Simulation summary

We ran r²SCAN+rVV10 on one Kr atom in a-SiCN:H with 39 at.% H (modeled as Si36N22C28H54) (at one supercell's bottleneck, with a closest Kr–H contact of 2.26 Å and its centre 2 Å from the nearest atom of the empty host) (remark: not checked against measurements; the glass is a bond-switching model) and found that its permeation energy barrier ΔE_perm (top of the easiest pathway through the glass, with the free gas as zero) is 0.92 eV, its diffusion energy barrier ΔE_diff (top of the easiest pathway through the glass, with the lowest-energy site as zero) is 0.95 eV and its zero-point energy (ZPE) correction to the energy barrier for permeation is 0.02 eV.
When one CO2 molecule in SiOCN glass (H atomic fraction 11%, model stoichiometry Si40O40N18C10H14) (at one cell's bottleneck, in a ring of 8 Si, 2 C, 1 N and 5 O atoms, centred 1.86 Å from the nearest atom of the undisturbed glass, closest contact C to H 2.35 Å) is calculated with r²SCAN+rVV10 (remark: not checked against measurements; the glass is a bond-switching model; for the intact gas, which may also react with the glass), the permeation energy barrier ΔE_perm (top of the easiest pathway through the glass, with the free gas as zero) is 1.02 eV, the diffusion energy barrier ΔE_diff (top of the easiest pathway through the glass, with the lowest-energy site as zero) is 1.63 eV and the zero-point energy (ZPE) correction to the energy barrier for permeation is 0.04 eV.
When one He atom in HfAl2O5 in the amorphous state (diffusion bottleneck of a single cell, in an Al2Hf2O4 ring, centered 1.59 Å from the closest atom of the guest-free glass, closest contact d(He–O) = 1.99 Å) is calculated with rev-vdW-DF2 on r²SCAN+rVV10 geometries (remark: not checked against measurements; a learned potential made the glass), the permeation energy barrier ΔE_perm (top of the easiest pathway through the glass, with the free gas as zero) is 1.69 eV and the diffusion energy barrier ΔE_diff (top of the easiest pathway through the glass, with the lowest-energy site as zero) is 1.35 eV.
When one N2 molecule in a-SiOC (9 at.% C, H-free, Si42C10O64 supercell) (diffusion bottleneck of a single cell, in an Si12C1O11 ring, centered 2.82 Å from the closest atom of the guest-free glass, closest contact d(N–O) = 2.90 Å) is calculated with rev-vdW-DF2 on r²SCAN+rVV10 geometries (remark: not checked against measurements; the glass is a bond-switching model; for the intact gas, which may also react with the glass; the top is approximate, as no saddle converged), the permeation energy barrier ΔE_perm (top of the easiest pathway through the glass, with the free gas as zero) is -0.04 eV and the diffusion energy barrier ΔE_diff (top of the easiest pathway through the glass, with the lowest-energy site as zero) is 0.24 eV.
We ran PBE0-D3(BJ) on r²SCAN+rVV10 geometries on one H2 molecule in amorphous HfO2 (at one cell's bottleneck, in a ring of 4 Hf and 4 O atoms, centred 1.8 Å from the nearest atom of the undisturbed glass, closest contact H to O 1.74 Å) (remark: not checked against measurements; a learned potential made the glass; for the intact gas, which may also react with the glass) and found that its permeation energy barrier ΔE_perm (top of the easiest pathway through the glass, with the free gas as zero) is 1.44 eV and its diffusion energy barrier ΔE_diff (top of the easiest pathway through the glass, with the lowest-energy site as zero) is 1.52 eV.
When one CH4 molecule in hydrogenated amorphous silicon nitride (SiN:H) with 20% H (modelled as Si44N62H26) is calculated with r²SCAN on r²SCAN+rVV10 geometries (remark: not checked against measurements; the glass is a bond-switching model), the energy barrier for permeation from the gas phase to the highest saddle point on the most favourable path through the glass, median across 5 simulation cells is 4.12 eV and the energy barrier for diffusion along the easiest path through the glass (highest point minus lowest-energy site, median of 5 supercells) is 3.40 eV.
When one N2 molecule in carbon-doped oxide (SiCOH) with one CH3 per Si (amorphous Si22C22O33H66 model) (at one supercell's bottleneck, with a closest N–H contact of 2.46 Å and its centre 1.54 Å from the nearest atom of the empty host) is calculated with r²SCAN+rVV10 (remark: not checked against measurements; the glass is a bond-switching model; the gas only turns or shifts at the saddle; the top is approximate, as no saddle converged), the permeation energy barrier ΔE_perm (top of the easiest pathway through the glass, with the free gas as zero) is 0.42 eV, the diffusion energy barrier ΔE_diff (top of the easiest pathway through the glass, with the lowest-energy site as zero) is 0.59 eV and the zero-point energy (ZPE) correction to the energy barrier for permeation is 0.03 eV.
We ran r²SCAN+rVV10 on one CO molecule in hydrogen-containing amorphous carbon (36 at.% H, cell formula C96H54) (at one supercell's bottleneck, with a closest C–H contact of 1.85 Å and its centre 1.78 Å from the nearest atom of the empty host) (remark: not checked against measurements; the glass is a bond-switching model; for the intact gas, which may also react with the glass; a lower path may be missing) and found that its permeation energy barrier ΔE_perm (top of the easiest pathway through the glass, with the free gas as zero) is 1.04 eV, its diffusion energy barrier ΔE_diff (top of the easiest pathway through the glass, with the lowest-energy site as zero) is 1.42 eV and its zero-point energy (ZPE) correction to the energy barrier for permeation is 0.06 eV.
When one He atom in reduced-density amorphous SiO2 (at the migration bottleneck of one glass model, inside a ring with 8 Si and 8 O members, centred 2.31 Å from the nearest atom before gas insertion, tightest contact 2.44 Å from guest He to host O) is calculated with r²SCAN on r²SCAN+rVV10 geometries (remark: not checked against measurements; the glass is a bond-switching model), the permeation energy barrier ΔE_perm (top of the easiest pathway through the glass, with the free gas as zero) is 0.16 eV and the diffusion energy barrier ΔE_diff (top of the easiest pathway through the glass, with the lowest-energy site as zero) is 0.17 eV.
When one triplet O2 molecule in amorphous Si28B6P4O75 (BPSG, 3 B : 2 P : 14 Si) (at one cell's bottleneck, in a ring of 7 Si, 1 B, 3 P and 11 O atoms, centred 2.42 Å from the nearest atom of the undisturbed glass, closest contact O to O 2.57 Å) is calculated with rev-vdW-DF2 on r²SCAN+rVV10 geometries (remark: not checked against measurements; the glass is a bond-switching model; the search can miss sites where the gas takes an electron or reacts), the permeation energy barrier ΔE_perm (top of the easiest pathway through the glass, with the free gas as zero) is 0.42 eV and the diffusion energy barrier ΔE_diff (top of the easiest pathway through the glass, with the lowest-energy site as zero) is 0.65 eV.
We ran PBE0-D3(BJ) on r²SCAN+rVV10 geometries on one Xe atom in low-k organosilicate glass (SiCOH) with a 2:3 CH3:Si ratio (Si27C18O45H54 supercell) (at one supercell's bottleneck, with a closest Xe–H contact of 2.91 Å and its centre 2.39 Å from the nearest atom of the empty host) (remark: not checked against measurements; the glass is a bond-switching model) and found that its permeation energy barrier ΔE_perm (top of the easiest pathway through the glass, with the free gas as zero) is 0.39 eV and its diffusion energy barrier ΔE_diff (top of the easiest pathway through the glass, with the lowest-energy site as zero) is 0.64 eV.
We ran rev-vdW-DF2 on r²SCAN+rVV10 geometries on one H2 molecule in amorphous SiO2 containing one OH for every six silicon atoms (simulated as Si36O75H6) (passing through one cell's bottleneck ring (9 Si, 9 O), centered 1.75 Å from the nearest glass atom before insertion, nearest contact H···H = 2.06 Å) (remark: not checked against measurements; the glass is a bond-switching model) and found that its permeation energy barrier ΔE_perm (top of the easiest pathway through the glass, with the free gas as zero) is 0.38 eV and its diffusion energy barrier ΔE_diff (top of the easiest pathway through the glass, with the lowest-energy site as zero) is 0.52 eV.
We ran r²SCAN+rVV10 on one triplet O2 molecule in amorphous Si2N2O (at one cell's bottleneck, centred 1 Å from the nearest atom of the undisturbed glass, closest contact O to O 2.14 Å) (remark: not checked against measurements; a learned potential made the glass; the search can miss sites where the gas takes an electron or reacts; for the intact gas, which may also react with the glass; the gas reacts beyond the saddle; the gas is partly an ion, which semilocal DFT favours; another electronic state may be lower) and found that its permeation energy barrier ΔE_perm (top of the easiest pathway through the glass, with the free gas as zero) is 5.30 eV, its diffusion energy barrier ΔE_diff (top of the easiest pathway through the glass, with the lowest-energy site as zero) is 5.34 eV and its zero-point energy (ZPE) correction to the energy barrier for permeation is 0.06 eV.
When one triplet O2 molecule in carbon-bridged OSG (SiCOH) with bridging CH2:O = 1:3 (model Si32C16O48H32) (at the bottleneck of one cell, ring of 8 Si, 2 C and 6 O atoms, centered 2.11 Å from the nearest atom of the unperturbed glass, shortest contact O–H 2.23 Å) is calculated with PBE0-D3(BJ) on r²SCAN+rVV10 geometries (remark: not checked against measurements; the glass is a bond-switching model; the search can miss sites where the gas takes an electron or reacts), the permeation energy barrier ΔE_perm (top of the easiest pathway through the glass, with the free gas as zero) is 0.74 eV and the diffusion energy barrier ΔE_diff (top of the easiest pathway through the glass, with the lowest-energy site as zero) is 0.97 eV.
When one Ar atom in Si40C44H60 model of a-SiC:H at 42 at% H (at one supercell's bottleneck, with a closest Ar–H contact of 2.23 Å and its centre 0.98 Å from the nearest atom of the empty host) is calculated with r²SCAN on r²SCAN+rVV10 geometries (remark: not checked against measurements; the glass is a bond-switching model; the top is approximate, as no saddle converged), the permeation energy barrier ΔE_perm (top of the easiest pathway through the glass, with the free gas as zero) is 2.78 eV and the diffusion energy barrier ΔE_diff (top of the easiest pathway through the glass, with the lowest-energy site as zero) is 2.50 eV.
When one H2O molecule in amorphous Al2SiO5 (at one cell's bottleneck, in a ring of 4 Al, 2 Si and 6 O atoms, centred 1.58 Å from the nearest atom of the undisturbed glass, closest contact H to O 1.35 Å) is calculated with rev-vdW-DF2 on r²SCAN+rVV10 geometries (remark: not checked against measurements; a learned potential made the glass; for the intact gas, which may also react with the glass; a lower path may be missing), the permeation energy barrier ΔE_perm (top of the easiest pathway through the glass, with the free gas as zero) is 1.58 eV and the diffusion energy barrier ΔE_diff (top of the easiest pathway through the glass, with the lowest-energy site as zero) is 2.65 eV.
We ran r²SCAN+rVV10 on one Kr atom in amorphous sp²-bonded BN (at one cell's bottleneck, in a ring of 7 B and 7 N atoms, centred 1.55 Å from the nearest atom of the undisturbed glass, closest contact Kr to B 2.43 Å) (remark: not checked against measurements; the glass is a bond-switching model; bonds of the glass change) and found that its permeation energy barrier ΔE_perm (top of the easiest pathway through the glass, with the free gas as zero) is 4.69 eV, its diffusion energy barrier ΔE_diff (top of the easiest pathway through the glass, with the lowest-energy site as zero) is 4.96 eV and its zero-point energy (ZPE) correction to the energy barrier for permeation is 0.03 eV.
We ran r²SCAN on r²SCAN+rVV10 geometries on one HF molecule in P-doped amorphous SiO2 (PSG) with eight Si atoms for every P atom (simulation cell Si32P4O74) (remark: not checked against measurements; the glass is a bond-switching model; in some cells a lower path may be missing) and found that its energy barrier for permeation from the gas phase to the highest saddle point on the most favourable path through the glass, median across 5 simulation cells is 0.07 eV and its energy barrier for diffusion along the easiest path through the glass (highest point minus lowest-energy site, median of 5 supercells) is 0.71 eV.
We ran r²SCAN on r²SCAN+rVV10 geometries on one NO molecule in amorphous Si4O5N2 (at one cell's bottleneck, in a ring of 6 Si, 1 N and 5 O atoms, centred 1.97 Å from the nearest atom of the undisturbed glass, closest contact N to O 2.33 Å) (remark: not checked against measurements; a learned potential made the glass; the search can miss sites where the gas takes an electron or reacts) and found that its permeation energy barrier ΔE_perm (top of the easiest pathway through the glass, with the free gas as zero) is 1.54 eV and its diffusion energy barrier ΔE_diff (top of the easiest pathway through the glass, with the lowest-energy site as zero) is 1.66 eV.
We ran rev-vdW-DF2 on r²SCAN+rVV10 geometries on one Kr atom in Si3N4 in the amorphous state (one cell's bottleneck, 5 Si/5 N ring, center 1.68 Å from nearest undisplaced glass atom, min. contact Kr–Si 2.39 Å) (remark: not checked against measurements; a learned potential made the glass; bonds of the glass change; a lower path may be missing) and found that its permeation energy barrier ΔE_perm (top of the easiest pathway through the glass, with the free gas as zero) is 8.66 eV and its diffusion energy barrier ΔE_diff (top of the easiest pathway through the glass, with the lowest-energy site as zero) is 6.99 eV.
When one Ar atom in TiO2 in the amorphous state (at the migration bottleneck of one glass model, inside a ring with 5 Ti and 5 O members, centred 1.46 Å from the nearest atom before gas insertion, tightest contact 2.40 Å from guest Ar to host O) is calculated with r²SCAN+rVV10 (remark: not checked against measurements; a learned potential made the glass; bonds of the glass change; a lower path may be missing), the permeation energy barrier ΔE_perm (top of the easiest pathway through the glass, with the free gas as zero) is 4.32 eV, the diffusion energy barrier ΔE_diff (top of the easiest pathway through the glass, with the lowest-energy site as zero) is 3.28 eV and the zero-point energy (ZPE) correction to the energy barrier for permeation is 0.04 eV.
We ran r²SCAN+rVV10 on one H2O molecule in a-SiCN:H with 21 at.% H (modeled as Si46N32C26H28) (at the bottleneck of one cell, ring of 11 Si, 5 C and 6 N atoms, centered 1.71 Å from the nearest atom of the unperturbed glass, shortest contact H–H 1.60 Å) (remark: not checked against measurements; the glass is a bond-switching model; for the intact gas, which may also react with the glass) and found that its permeation energy barrier ΔE_perm (top of the easiest pathway through the glass, with the free gas as zero) is -0.04 eV, its diffusion energy barrier ΔE_diff (top of the easiest pathway through the glass, with the lowest-energy site as zero) is 1.21 eV and its zero-point energy (ZPE) correction to the energy barrier for permeation is 0.09 eV.
When one He atom in ZrO2 in the amorphous state (at the migration bottleneck of one glass model, inside a ring with 4 Zr and 4 O members, centred 0.52 Å from the nearest atom before gas insertion, tightest contact 2.23 Å from guest He to host O) is calculated with r²SCAN+rVV10 (remark: not checked against measurements; a learned potential made the glass; bonds of the glass change), the permeation energy barrier ΔE_perm (top of the easiest pathway through the glass, with the free gas as zero) is 1.93 eV, the diffusion energy barrier ΔE_diff (top of the easiest pathway through the glass, with the lowest-energy site as zero) is 1.74 eV and the zero-point energy (ZPE) correction to the energy barrier for permeation is 0.06 eV.
We ran rev-vdW-DF2 on r²SCAN+rVV10 geometries on one Ar atom in amorphous Si:H at 10 at.% H concentration (cell composition H12Si108) (bottleneck in one amorphous cell, ringed by 16 Si atoms, centred 1.36 Å from the closest atom of the unperturbed matrix, shortest contact d(Ar–H) = 2.23 Å) (remark: not checked against measurements; a learned potential made the glass) and found that its permeation energy barrier ΔE_perm (top of the easiest pathway through the glass, with the free gas as zero) is 1.91 eV and its diffusion energy barrier ΔE_diff (top of the easiest pathway through the glass, with the lowest-energy site as zero) is 1.73 eV.